Computed values

## bare W(110), surface W atom (bonded to 10 W, and to Cl of the adsorbate; level with the adsorbate-free surface's top heavy atom; one of 7 alike) beside reacted WCl6 (split into Cl4W (on W) and 2 × Cl (on W)), coverage 0.88 per nm²
PBEsol ΔSCF on r²SCAN+rVV10 geometries results
remark: its lab check passed, but had no case like this; other products may be lower
core-level W 4f7/2 binding energy (from the Fermi level, calibrated to one measured line): 31.26 eV
core-level W 4f7/2 binding-energy shift (relative to the substrate's own line): -0.13 eV